Simulation summary

## triclinic WZn2CuO6 (P1), neutral oxygen vacancy (V_O) (site 1 of 6), 30-atom host supercell
PBE0 results
net spin magnetization integrated over the cell: 1 μ_B
maximum local spin moment: 0.755 μ_B

## tetragonal Ga2CuAsSe2 (I-4m2), bismuth replacing selenium (Bi_Se), substituted fraction x = 1/10
PBEsol results
remark: doubtful: the moment doesn't fit the electron count, so bands are partly filled on this k-mesh
net spin magnetization integrated over the cell: 0.529 μ_B
maximum local spin moment: 0.079 μ_B

## monoclinic MnLaF5 (C2/c), neutral fluorine vacancy (V_F) (next to 1 La and 1 Mn), 28-atom host supercell
PBEsol results
remark: not the ground state; doubtful: the run may have ended in a false, metastable or unconverged electronic or spin state
net spin magnetization integrated over the cell: 19 μ_B

## trigonal Ta2SrBa3O9 (P-3m1), selenium replacing tantalum (Se_Ta), substituted fraction x = 1/4
PBEsol results
net spin magnetization integrated over the cell: 1 μ_B
maximum local spin moment: 0.160 μ_B

## orthorhombic Mn2Ca3O7 (Cmc21), chlorine replacing oxygen (Cl_O) (site 3 of 4), substituted fraction x = 1/28
PBEsol results
remark: not the ground state; doubtful: the moment doesn't fit the electron count, so bands are partly filled on this k-mesh
net spin magnetization integrated over the cell: 24.56 μ_B
maximum local spin moment: 2.611 μ_B

## AgAlO2 (P63/mmc), Fe substituting for Al, 1 in 8
PBEsol+U results
net spin magnetization integrated over the cell: 5.001 μ_B
maximum local spin moment: 4.259 μ_B

## tetragonal AlFe2Mn (I4/mmm), tin replacing aluminum (Sn_Al), substituted fraction x = 1/8
r2SCAN results
remark: doubtful: the moment doesn't fit the electron count, so bands are partly filled on this k-mesh
net spin magnetization integrated over the cell: 23.28 μ_B
maximum local spin moment: 3.417 μ_B

## trigonal AlGaPSb (P3m1), neutral antisite gallium on the phosphorus sublattice (Ga_P) (site 1 of 3), 48-atom host supercell
PBEsol results
remark: doubtful: the moment doesn't fit the electron count, so bands are partly filled on this k-mesh
net spin magnetization integrated over the cell: 1.333 μ_B
maximum local spin moment: 0.158 μ_B

## CrPd5Te (P4/mmm), neutral Pd-on-Te antisite, 28-atom cell
HSEsol results
remark: not the ground state
net spin magnetization integrated over the cell: 14.52 μ_B
maximum local spin moment: 3.598 μ_B

## tetragonal Pb2CsF5 (I4/mmm), neutral fluorine vacancy (V_F) (2-fold site), 32-atom host supercell
PBEsol results
net spin magnetization integrated over the cell: 1 μ_B

## tetragonal ordered Cd0.5Hg0.5Te (I-42d), gold replacing cadmium (Au_Cd), substituted fraction x = 1/8
HSE06 results
remark: doubtful
net spin magnetization integrated over the cell: 0.250 μ_B
maximum local spin moment: 0.036 μ_B

## hexagonal Rb2K4SbBi (P-6m2), barium replacing rubidium (Ba_Rb) (next to 3 Bi and 6 K), substituted fraction x = 1/6
AM05 results
remark: doubtful
net spin magnetization integrated over the cell: 0.000 μ_B
maximum local spin moment: 0.000 μ_B